DFT results

[r2SCAN+rVV10] Bi1 O1 S2 Y1 (space group P4/nmm): electrons per atom (filled shells, Y 4d) = 1.2, band centre from the valence band top (filled shells, Y 4d) = -3.15 eV, electrons per atom (filled shells, Bi 6s) = 1.9, band centre from the valence band top (filled shells, Bi 6s) = -10.36 eV, electrons per atom (filled shells, Bi 6p) = 1.9, band centre from the valence band top (filled shells, Bi 6p) = -3.67 eV
[r2SCAN meta-GGA] Au1 Ca1 Sc1 Se3 (space group P21/m): mean Bader basin volume (Ca) = 14.0 Å³, mean Bader basin volume (Au) = 21.7 Å³, mean Bader basin volume (Sc) = 10.8 Å³, mean Bader basin volume (Se) = 30.1 Å³
[r2SCAN meta-GGA] Ca2LaSbN (space group P4/mmm): energy of formation = -1.24 eV/atom
[r2SCAN meta-GGA] Ga2 La1 Mg1 Ni1 (space group Imm2): states at the Fermi level per eV per atom of its element (La 5d) = 0.79, states at the Fermi level per eV per atom of its element (La 4f) = 0.084, states at the Fermi level per eV per atom of its element (Ni 3d) = 0.63, states at the Fermi level per eV per atom of its element (Ga 4s) = 0.037, states at the Fermi level per eV per atom of its element (Ga 4p) = 0.43
[r2SCAN meta-GGA] Pd1 Pt1 Sc1 Y1 (space group Amm2): interband ε2 (0.5 eV) = 54, interband ε2 (0.75 eV) = 46, interband ε2 (1 eV) = 24, interband ε2 (1.25 eV) = 19, interband ε2 (1.5 eV) = 17, interband ε2 (2 eV) = 16
[r2SCAN+rVV10] C13H10Br2FNO (space group P-1): shear modulus = 3.7 GPa, Young's modulus = 10.0 GPa, Poisson ratio = 0.36, density = 1.90 g/cm³, hydrostatic bulk modulus = 12.1 GPa, universal anisotropy index = 1.1
[r2SCAN meta-GGA] Mg3 Pd2 Sr2 (space group C2/m): mean Bader charge (Sr) = 1.25 e, mean Bader charge (Mg) = 1.02 e, mean Bader charge (Pd) = -2.78 e
[r2SCAN meta-GGA] Ca1 Mg2 Zn1 (space group Cmcm): states at the Fermi level = 0.51 per eV per atom
[r2SCAN meta-GGA] Hf1 Mo2 Nb3 (space group P4/mmm): states at Fermi level with spin-orbit coupling = 1.04 per eV per atom
[r2SCAN meta-GGA] Ir1 Mg1 Sb1 (space group Pnma): electrons per atom (filled shells, Ir 5d) = 8.4, band centre from the Fermi level (filled shells, Ir 5d) = -2.86 eV, electrons per atom (filled shells, Sb 5s) = 1.6, band centre from the Fermi level (filled shells, Sb 5s) = -10.52 eV, electrons per atom (filled shells, Sb 5p) = 3.6, band centre from the Fermi level (filled shells, Sb 5p) = -4.50 eV
[HSE06 hybrid DFT] Li4CaBi2 (space group R-3m): computed least direct gap = 1.43 eV, computed band gap with spin-orbit coupling = 0.36 eV, computed least direct gap with spin-orbit coupling = 0.81 eV
[r2SCAN meta-GGA] Au2 Ba1 P2 Sr1 (space group P-3m1): states at the Fermi level = 0.076 per eV per atom
[r2SCAN+rVV10] Ba2 S9 U3 (space group C2/c): computed band gap = 0.21 eV
[r2SCAN meta-GGA] Ba1 Pt1 Zn2 (space group R-3m): unscreened plasma energy of free electrons = 4.72 eV, least unscreened plasma energy over polarisations = 2.39 eV, lowest plasmon = 10.17 eV, plasmonic quality −ε1/ε2 at 633 nm = 0.55, sunlight absorbed by an opaque piece = 41 %, daylight through a 10 nm film = 42 %
[r2SCAN meta-GGA] Au1 Rh1 Ta1 Zn1 (space group P4mm): plasma frequency = 5.33 eV, rms Fermi velocity = 6.51 ×10⁵ m/s, resistivity times mean free path = 11.8 ×10⁻¹⁶ Ω m², lowest plasma frequency = 4.67 eV, highest plasma frequency = 5.63 eV, resistivity times mean free path along best axis = 9.89 ×10⁻¹⁶ Ω m²
[r2SCAN+rVV10] Cl5 Np2 O2 (space group Cmmm): nearest neighbours (Np–O) = 2.03 Å, nearest neighbours (Np–Cl) = 2.72 Å